cubic ZnSi64 (P-43m, no. 215)
functional: r2SCAN
formation energy: 0.04 eV atom⁻¹

trigonal Ac2O2S (P-3m1, no. 164)
functional: r2SCAN
formation energy: -3.41 eV atom⁻¹

Sr3Al2Sb4 (C2/c)
functional: r2SCAN+rVV10
formation energy: -0.89 eV atom⁻¹

ZrTa4Mo5 (P4/mmm)
functional: r2SCAN
formation energy: -0.13 eV atom⁻¹

Tl2NiPd3Se6 (P-3m1)
functional: r2SCAN
formation energy: -0.46 eV atom⁻¹

Ba6PdAs2N (P21/c)
functional: r2SCAN+rVV10
formation energy: -0.93 eV atom⁻¹

monoclinic CoTaTe2 (P21/c, no. 14)
functional: r2SCAN+rVV10
formation energy: -0.30 eV atom⁻¹

monoclinic Sr2CaScSe4 (P2/m, no. 10)
functional: r2SCAN+rVV10
formation energy: -2.18 eV atom⁻¹

RbAg2FeF8 (P-1)
functional: r2SCAN+U
formation energy: -2.02 eV atom⁻¹

NaTl2PaTe4 (P2/m)
functional: r2SCAN+rVV10
formation energy: -0.78 eV atom⁻¹

trigonal EuCrOsO6 (P-31c, no. 163)
functional: r2SCAN
formation energy: -2.09 eV atom⁻¹

tetragonal ZrPt5P (P4/mmm, no. 123)
functional: r2SCAN
formation energy: -0.85 eV atom⁻¹

HfZrCSe (P-3m1)
functional: r2SCAN
formation energy: -1.35 eV atom⁻¹

hexagonal UIrGa (P-62m, no. 189)
functional: r2SCAN
formation energy: -0.75 eV atom⁻¹

trigonal CsCe(SeO4)2 (P-3, no. 147)
functional: r2SCAN
formation energy: -1.67 eV atom⁻¹

Y4CuAl12 (Im-3m)
functional: r2SCAN
formation energy: -0.44 eV atom⁻¹

orthorhombic LiBaLaSe3 (Cmcm, no. 63)
functional: r2SCAN+rVV10
formation energy: -2.15 eV atom⁻¹

monoclinic La6Ni3Zn (P21/m, no. 11)
functional: r2SCAN
formation energy: -0.18 eV atom⁻¹

orthorhombic CsRbAgF4 (Cmcm, no. 63)
functional: r2SCAN
formation energy: -2.30 eV atom⁻¹

orthorhombic ordered KLi2Sb0.5As0.5 (Pmm2, no. 25)
functional: r2SCAN
formation energy: -0.70 eV atom⁻¹

Mn21Ga2C6 (C2)
functional: r2SCAN
formation energy: 0.01 eV atom⁻¹

cubic GeP2 (germanium diphosphide) (Pa-3, no. 205)
functional: r2SCAN
formation energy: 0.08 eV atom⁻¹

trigonal HfNb3Fe8 (P3m1, no. 156)
functional: r2SCAN
formation energy: -0.07 eV atom⁻¹

monoclinic PbCo2Cl6 (C2/m, no. 12)
functional: r2SCAN+U+rVV10
formation energy: -1.05 eV atom⁻¹